Calculated properties

formula  symmetry  method  result
Ba2ScInTe5  Cmc21  r2SCAN+rVV10  unsigned quadrupole coupling constant (QCC) of In 161 MHz; highest-frequency In NQR line 25.2 MHz
LiSr2InB4O10  P21/c  DFT-r2SCAN  unsigned quadrupole coupling constant (QCC) of In 97.5 MHz; highest-frequency In NQR line 15.6 MHz
BiCoRhO6  P312, #149  r2SCAN+U  unsigned quadrupole coupling constant (QCC) of Co 1.25 MHz; highest-frequency Co NQR line 0.268 MHz; principal component of the electric field gradient at the rhodium site -0.40 ×10²¹ V/m²; (Vxx − Vyy)/Vzz at the Rh site 0.00; principal component of the electric field gradient at the oxygen site -9.03 ×10²¹ V/m²; (Vxx − Vyy)/Vzz at the O site 0.63
ZrTi3In3  P63/m  DFT-r2SCAN  unsigned quadrupole coupling constant (QCC) of Ti 15.4 MHz; highest-frequency Ti NQR line 3.16 MHz; principal component of the electric field gradient at the indium site 4.75 ×10²¹ V/m²; (Vxx − Vyy)/Vzz at the In site 0.09; unsigned quadrupole coupling constant (QCC) of In 88.6 MHz; highest-frequency In NQR line 14.8 MHz
CaMg14MnO16  Pmmm, #47  r2SCAN+U  unsigned quadrupole coupling constant (QCC) of Mn 36.1 MHz; highest-frequency Mn NQR line 9.86 MHz
MgMnO3  Pnma  r2SCAN+U  unsigned quadrupole coupling constant (QCC) of Mn 12.5 MHz; highest-frequency Mn NQR line 3.65 MHz
SrMoO3  Ibam, #72  r2SCAN+U  unsigned quadrupole coupling constant (QCC) of Mo 4.27 MHz; highest-frequency Mo NQR line 1.24 MHz
Y4AlSe2S  P2/m, #10  DFT-r2SCAN  unsigned quadrupole coupling constant (QCC) of S 2.62 MHz; highest-frequency S NQR line 1.41 MHz
KCuPdSe5  P21/m, #11  DFT-r2SCAN  unsigned quadrupole coupling constant (QCC) of Cu 17.1 MHz; highest-frequency Cu NQR line 8.53 MHz
LiCrSnF6  P312, #149  r2SCAN+U  unsigned quadrupole coupling constant (QCC) of Cr 1.12 MHz; highest-frequency Cr NQR line 0.560 MHz; principal component of the electric field gradient at the tin site -3.22 ×10²¹ V/m²; (Vxx − Vyy)/Vzz at the Sn site 0.00; principal component of the electric field gradient at the fluorine site 7.93 ×10²¹ V/m²; (Vxx − Vyy)/Vzz at the F site 0.48
zircon-type ScAsO4  I41/amd, #141  DFT-r2SCAN  unsigned quadrupole coupling constant (QCC) of As 27.8 MHz; highest-frequency As NQR line 13.9 MHz; principal component of the electric field gradient at the oxygen site 12.6 ×10²¹ V/m²; (Vxx − Vyy)/Vzz at the O site 0.22; unsigned quadrupole coupling constant (QCC) of O 7.83 MHz; highest-frequency O NQR line 2.33 MHz
PdV2Te6  C2/m  r2SCAN+rVV10  unsigned quadrupole coupling constant (QCC) of V 2.70 MHz; highest-frequency V NQR line 0.560 MHz